Simulation summary

An O atom (neighbours Ga at 1.82 Å (which has 4 O), Zn at 1.98 Å (4 O), In at 2.04 Å (5 O); 2.95 Å from the defect) at interstitial H (charge -1; as H on metal; nearest metals In at 1.8 Å, Ga at 2.8 Å, In at 3.1 Å, In at 3.1 Å and Zn at 3.2 Å) in low-density amorphous InGaZnO4 (4.75 g/cm³) was studied in HSE06 on r²SCAN geometries (remark: such values missed their lab check; a learned potential made the glass; usually not the lowest form at this charge), where its oxygen-17 quadrupolar coupling C_Q equals 4.08 MHz and its quadrupolar asymmetry parameter ηQ equals 0.88.

An O atom (bonded to 1 In and 2 Ga at 1.85 to 2.16 Å) in amorphous oxide with a metal composition of In:Ga:Zn = 2:1:1 (defect-free, melt-quenched sample 5) was studied in DFT-r2SCAN (remark: such values missed their lab check; a learned potential made the glass; the sign means little, as η is near 1), where its oxygen-17 quadrupolar coupling C_Q equals 5.17 MHz and its quadrupolar asymmetry parameter ηQ equals 0.93.

Within LAK on r²SCAN geometries, an O atom (bonded to 4 In at 2.08 to 2.27 Å) in amorphous In2O3 (defect-free, quenched sample 4) (remark: such values missed their lab check; a learned potential made the glass) is found to have an oxygen-17 quadrupolar coupling C_Q of -2.68 MHz.